Simulation summary

## tetragonal CsRbK2Ca4Sb4 [I4mm, #107]
r2SCAN meta-GGA results
volume per atom: 41.1 Å³/atom

## monoclinic Mg5ZrTa3 [C2/m, #12], C2/m ordering, 50% unlike pairs
r2SCAN meta-GGA results
calculated band gap Eg: 0.00 eV